- orthorhombic La2Sc3N5 (Immm): PET-OMAD-S (machine-learned potential) formation energy per atom -1.60 eV/atom
- BaMg2F6 (P-3m1): GGA-PBEsol formation energy per atom -3.46 eV/atom
- AlBN2 (Cmm2): vdW-DF formation energy per atom -1.07 eV/atom
- rhombohedral SrTiNi2Sb2 (R3m): MS2 (remark: doubtful: it includes the strain energy of another functional's geometry) formation energy per atom -0.59 eV/atom
- tetragonal NaAgB2Se4 (I422): GGA-PBEsol formation energy per atom -0.22 eV/atom
- monoclinic GaB3N2P2 (Cm): r²SCAN+D3(BJ) formation energy per atom -0.30 eV/atom
- D019 Ti3Ga (P6_3/mmc): rev-vdW-DF2 (remark: doubtful: it includes the strain energy of another functional's geometry) formation energy per atom -0.34 eV/atom
- trigonal SnSi4C3Ge2 (P3m1): vdW-DF-cx (remark: doubtful: it includes the strain energy of another functional's geometry) formation energy per atom 0.11 eV/atom
- tetragonal InBAl2N4 (P-42m): GGA-PBEsol formation energy per atom -0.75 eV/atom
- hexagonal ordered Hf0.5Zr0.5N (P-6m2): optB88-vdW (remark: doubtful: it includes the strain energy of another functional's geometry) formation energy per atom -1.93 eV/atom
- Fe2SSe (P21/m): revPBE (remark: doubtful: it includes the strain energy of another functional's geometry) formation energy per atom -0.10 eV/atom
- hexagonal Ga6N5P (P-6m2): PBE+D3 (remark: doubtful: it includes the strain energy of another functional's geometry) formation energy per atom 0.35 eV/atom
- TiMoC2 (P4/mmm): GGA-PBE (remark: doubtful: it includes the strain energy of another functional's geometry) formation energy per atom -0.47 eV/atom
- monoclinic InGa2Al3P6 (Cm): GGA-PBEsol formation energy per atom -0.45 eV/atom
- orthorhombic TiNbGe2 (Cmmm): GGA-PBEsol formation energy per atom -0.41 eV/atom
- rhombohedral ordered Hf0.5Ti0.5VSi2 (R3m): GGA-PBEsol formation energy per atom -0.41 eV/atom
- CuAl3 (P4/mmm): GGA-PBEsol formation energy per atom -0.11 eV/atom
- monoclinic ordered WNbGe0.5Si3.5 (Pm): GGA-PBE formation energy per atom -0.36 eV/atom
- VWO4 (I-4m2): vdW-DF-C09 formation energy per atom -2.37 eV/atom
- hexagonal Zr3Si3N8 (P-6): DFT-LDA formation energy per atom -1.40 eV/atom
- cubic HfMg2 (Fd-3m): MACE-MPA-0 (machine-learned potential) formation energy per atom 0.22 eV/atom
- InSb3Se6 (R3m): MACE-MPA-0 (machine-learned potential) (remark: doubtful: it includes the strain energy of another functional's geometry) formation energy per atom -0.31 eV/atom
- orthorhombic ordered Sn0.25Ge0.5Si0.25O2 (Immm): MACE-MPA-0 (machine-learned potential) formation energy per atom -1.98 eV/atom
- ZrRuSi4 (Amm2): GGA-PBEsol formation energy per atom -0.51 eV/atom